Simulation summary

Within LDA, ZnCdAl<sub>4</sub>O<sub>8</sub> in F-43m, #216 is found to have an electron effective mass m* of 0.33 m₀. CuAuRe2O8 in I-4 was studied in HSE06, where its computed bandgap energy equals 1.86 eV.